First-principles data

- SnAuBa in P6̄m2: MS2 (remark: doubtful: it includes the strain energy of another functional's geometry) enthalpy of formation -0.72 eV atom⁻¹
- AlIrMo₃Ti₃ in R3: PET-MAD-S 1.6 (machine-learned potential) enthalpy of formation -0.42 eV atom⁻¹
- ordered PbS₀.₆Te₀.₄ in I4̄m2: DFT-PBEsol enthalpy of formation -0.24 eV atom⁻¹
- BiLaRb₂Se₄ in P2/m: r2SCAN+D3(BJ)-ATM enthalpy of formation -1.51 eV atom⁻¹
- IrCuK₂H₆ in P3̄m1: LDA+SOC enthalpy of formation -0.40 eV atom⁻¹
- AlInCaS₄ in Cmcm: r2SCAN+rVV10 enthalpy of formation -1.48 eV atom⁻¹
- SrPbF6 in P312: DFT (LDA) (remark: doubtful: it includes the strain energy of another functional's geometry) enthalpy of formation -2.88 eV atom⁻¹
- MgPb₄S₅ in R3̄m: DFT (r2SCAN) enthalpy of formation -0.85 eV atom⁻¹
- HgPtS₂ in P3m1: MACE-MPA-0 (machine-learned potential) (remark: doubtful: it relaxed to a cell whose proportions differ from the given one's by over 8%) enthalpy of formation -0.24 eV atom⁻¹
- Cs3AuCl2 in I4/mmm: mBEEF enthalpy of formation -1.65 eV atom⁻¹
- LaCaSi₂ in Cmcm: PET-OMAD-S (machine-learned potential) enthalpy of formation -0.69 eV atom⁻¹
- CoRuW₆ in Pm3̄: DFT (r2SCAN) enthalpy of formation 0.18 eV atom⁻¹